Calculated properties

When an O atom (of a hydroxyl; neighbours Ga at 2.02 Å (which has 5 O), Zn at 2.02 Å (5 O), Ga at 2.08 Å (5 O); H at 0.970 Å; 0.97 Å from the defect) at interstitial H (charge +1; as a hydroxyl; nearest metals Ga at 2.4 Å, Ga at 2.7 Å, Zn at 2.7 Å, Ga at 2.8 Å and Ga at 3.2 Å) in InGaZnO<sub>4</sub> in the amorphous phase is calculated with HSE06 ΔSCF on r2SCAN geometries (remark: a learned potential made the glass; includes a lasting rearrangement of the glass; without the cell's charged background, about 0.2 eV higher per unit of positive charge), the O 1s core-level binding energy shift relative to the O average in the defect-free film is 1.99 eV.